DFT results

Fe$_{4}$Be$_{3}$Si (I4/mcm); DFT-PBEsol; formation energy per atom -0.23 eV/atom
Ta$_{2}$FeB$_{2}$ (P4/mbm); DFT-r2SCAN; formation energy per atom -0.72 eV/atom